O vacancy decorated with 2 H atoms near the amorphous HfO₂/amorphous InGaZn₄O₇ interface (in the amorphous HfO₂, 5.4 Å away from interface 1) was studied in HSE06 (remark: one site in one model), where its net spin moment (charge state +2) equals 0.00 μB.

The metal atom (of those within 4 Å) whose 1s level changes most at interstitial H (charge +1) in amorphous In-Ga-Zn oxide (In:Ga:Zn = 5:1:3) was studied in r2SCAN ΔSCF (remark: not checked against measurements; a learned potential made the glass; without the cell's charged background, about 0.2 eV higher per unit of positive charge; some sites aren't minima in HSE06; some sites include a lasting rearrangement of the glass), where its core-level Zn 2p binding-energy shift (relative to its element's mean in the defect-free film, mean over 6 sites where that is Zn) equals 0.11 eV, its core-level Zn 2p binding-energy shift (relative to its element's mean in the defect-free film, lowest of 6 sites where that is Zn) equals -0.19 eV and its core-level Zn 2p binding-energy shift (relative to its element's mean in the defect-free film, highest of 6 sites where that is Zn) equals 0.29 eV.